Calculated properties

According to EAM (force field), cubic Mo3 Ti1 (Fm-3m) has a ΔE_mix vs. Im-3m Mo and Im-3m Ti of 11.49 meV per atom. According to WC, cubic Mo1 Ti1 (Pm-3m) (remark: doubtful: it includes the strain energy of another functional's geometry) has a ΔE_mix vs. Im-3m Mo and Im-3m Ti of -105.0 meV per atom.